Simulation summary

PBEsol run on trigonal TiMoN2 in P-3m1, trigonal (remark: without LO-TO splitting) finished: highest zone-center phonon = 624 cm⁻¹
PET-OMAD-S (machine-learned potential) run on monoclinic TiNbGeSi3 in C2, monoclinic (remark: without LO-TO splitting) finished: highest zone-center phonon = 390 cm⁻¹
PET-OMAD-S+D3(BJ) (machine-learned potential) run on monoclinic ordered SnS1.25Se0.75 in Pm, monoclinic (remark: without LO-TO splitting) finished: highest zone-center phonon = 314 cm⁻¹
LDA run on hexagonal MoSeTe in P6_3mc, hexagonal (remark: without LO-TO splitting) finished: highest zone-center phonon = 325 cm⁻¹
PET-OMat-S (machine-learned potential) run on monoclinic Na2CoRuO4 in C2/m, monoclinic (remark: without LO-TO splitting) finished: highest zone-center phonon = 529 cm⁻¹
MACE-MPA-0 (machine-learned potential) run on orthorhombic Cs3BrI2 in Cmmm, orthorhombic (remark: without LO-TO splitting) finished: highest zone-center phonon = 72 cm⁻¹
PET-OMat-S (machine-learned potential) run on orthorhombic MnCoB4 in Pmm2, orthorhombic (remark: without LO-TO splitting) finished: highest zone-center phonon = 849 cm⁻¹
PBE run on trigonal ordered ZnSe0.5Te0.5 in P3m1, trigonal (remark: without LO-TO splitting) finished: highest zone-center phonon = 197 cm⁻¹
PBEsol run on TiSnS4 in Imma (remark: without LO-TO splitting) finished: highest zone-center phonon = 355 cm⁻¹
LDA run on monoclinic Ti6C5N in C2/m, monoclinic (remark: without LO-TO splitting) finished: highest zone-center phonon = 746 cm⁻¹
MACE-MPA-0 (machine-learned potential) run on monoclinic ZnSnO3 in C2/m, monoclinic (remark: without LO-TO splitting) finished: highest zone-center phonon = 630 cm⁻¹
PET-OMat-S (machine-learned potential) run on tetragonal CaCoNiAs2 in I-4m2, tetragonal (remark: without LO-TO splitting) finished: highest zone-center phonon = 246 cm⁻¹
MACE-MPA-0 (machine-learned potential) run on Ti2NbCN2 in Imm2 (remark: without LO-TO splitting) finished: highest zone-center phonon = 626 cm⁻¹
PBEsol run on tetragonal FeCoNi in I4mm, tetragonal (remark: without LO-TO splitting) finished: highest zone-center phonon = 277 cm⁻¹
PBE run on NbRu3Al2 in P-3m1 (remark: without LO-TO splitting) finished: highest zone-center phonon = 318 cm⁻¹
SevenNet-l3i5 (machine-learned potential) run on rhombohedral InAlO3 in R3c, rhombohedral (remark: without LO-TO splitting) finished: highest zone-center phonon = 669 cm⁻¹